Calculated properties

| crystal | symmetry | case | functional | ionization potential [eV] |
|---|---|---|---|---|
| GaInPSb(100) slab | Pmm2 | 14.7 Å film | r2SCAN+rVV10 | 4.64 |
| Hg₃Se₂Te(010) slab | Cc | 13.3 Å film | DFT-PBEsol | 5.05 |